gaseous GaC9H23N2O in the saturated vapor over solid Ga2(C7H17N2O)2(Me)4 (C7H17N2O has SMILES CN(C)CC([O-])CN(C)C), molecular crystal, space group P-1, 1 formula unit per primitive cell, hypothetical packing copied from the In analogue, an ordered model of a disordered crystal | r2SCAN+rVV10//rev-vdW-DF2 (remark: the same calculation in rev-vdW-DF2 missed its lab check on differences between like compounds; melting and decomposition are ignored) | molar fraction at a saturation vapour pressure of 1 Torr 1
gaseous La2(OtBu)2(C5H5)4 in the saturated vapor over solid La2(OtBu)2(C5H5)4, molecular crystal, space group P21/c, 2 formula units per primitive cell, hypothetical packing copied from the Er analogue | rev-vdW-DF2 (remark: this method missed its lab check on differences between like compounds; melting and decomposition are ignored; this method overstates metal-organics' vapor pressures, on average over tenfold; a very soft mode may overstate the entropy and pressure; this functional's sublimation energies depend on the pseudopotentials) | molar fraction at a saturation vapour pressure of 1 Torr 0.58
gaseous Ho2C30H54O12 in the saturated vapor over solid Ho(O2CtBu)3, chain structure, space group P63/m, an ordered model of a disordered crystal | r2SCAN-D4//rev-vdW-DF2 (remark: the same calculation in rev-vdW-DF2 missed its lab check on differences between like compounds; melting and decomposition are ignored; this method overstates metal-organics' vapor pressures, on average over tenfold; the volume may be wrong, to judge by measurements; a very soft mode may overstate the entropy and pressure) | molar fraction at a saturation vapour pressure of 1 Torr 0.16
gaseous Sn3(Me)6S3 in the saturated vapor over solid Sn3(Me)6S3, molecular crystal, space group P21/c, 8 formula units per primitive cell | r2SCAN-D4//rev-vdW-DF2 (remark: the same calculation in rev-vdW-DF2 missed its lab check on differences between like compounds; melting and decomposition are ignored; this method overstates metal-organics' vapor pressures, on average over tenfold) | molar fraction at a saturation vapour pressure of 1 Torr 1
gaseous Cu4(C3H9O3P)4(O2CCF3)4 in the saturated vapor over solid Cu4(C3H9O3P)4(O2CCF3)4 (C3H9O3P has SMILES COP(OC)OC), molecular crystal, space group P-1, 2 formula units per primitive cell, an ordered model of a disordered crystal | rev-vdW-DF2 (remark: this method missed its lab check on differences between like compounds; melting and decomposition are ignored; this method overstates metal-organics' vapor pressures, on average over tenfold; this functional's sublimation energies depend on the pseudopotentials) | molar fraction at a saturation vapour pressure of 1 Torr 5.5e-05
gaseous Zn2(C17H32N3)2(Et)2 in the saturated vapor over solid Zn2(C17H32N3)2(Et)2 (C17H32N3 has SMILES CCN(CC)C(=NC1CCCCC1)[N-]C1CCCCC1), molecular crystal, space group P-1 | r2SCAN+rVV10//rev-vdW-DF2 (remark: the same calculation in rev-vdW-DF2 missed its lab check on differences between like compounds; melting and decomposition are ignored; a very soft mode may overstate the entropy and pressure) | molar fraction at a saturation vapour pressure of 1 Torr 0.0013
gaseous AlC6H20PSi2 in the saturated vapor over solid Al3(C6H18PSi2)3H6 (C6H18PSi2 has SMILES C[Si](C)(C)[P-][Si](C)(C)C), molecular crystal, space group P63 | rev-vdW-DF2 (remark: this method missed its lab check on differences between like compounds; melting and decomposition are ignored; this method overstates metal-organics' vapor pressures, on average over tenfold; this functional's sublimation energies depend on the pseudopotentials) | molar fraction at a saturation vapour pressure of 1 Torr 0.0017
gaseous HfC14H28O5 in the saturated vapor over solid Hf2(acac)2(OiPr)6, molecular crystal, space group P-1, 1 formula unit per primitive cell, hypothetical packing copied from the Zr analogue | r2SCAN-D4//rev-vdW-DF2 (remark: the same calculation in rev-vdW-DF2 missed its lab check on differences between like compounds; melting and decomposition are ignored; this method overstates metal-organics' vapor pressures, on average over tenfold) | molar fraction at a saturation vapour pressure of 1 Torr 9.1e-06
gaseous Al2(C4H11OSi)2(CH2SiMe3)4 in the saturated vapor over solid Al2(C4H11OSi)2(CH2SiMe3)4 (C4H11OSi has SMILES C[Si](C)(C)C[O-], CH2SiMe3 has SMILES C[Si](C)(C)[CH2-]), molecular crystal, space group P-1, 2 formula units per primitive cell, hypothetical packing copied from the Ga analogue | PBE0-D4//rev-vdW-DF2 (remark: the same calculation in rev-vdW-DF2 missed its lab check on differences between like compounds; melting and decomposition are ignored; this method overstates metal-organics' vapor pressures, on average over tenfold) | molar fraction at a saturation vapour pressure of 1 Torr 1